We ran r2SCAN+rVV10 on wurtzite ZnO alloyed with Mg at 25% of cation sites, with Mg filling contiguous (0001) planes in turn (Zn36Mg12O48 supercell, cell shape and volume relaxed to zero stress) (remark: not checked against measurements) and found that its unit-cell edge length a is 3.239 Å and its cell parameter c is 5.158 Å.
When (Ga, La)-codoped w-AlN with Ga on 4.17% and La on 4.17% of cation sites (relaxed lattice parameters and positions (zero stress), one Al44Ga2La2N48 SQS, no configurational averaging) is calculated with LDA (remark: not checked against measurements), the unit-cell edge length a is 3.126 Å and the cell parameter c is 5.007 Å.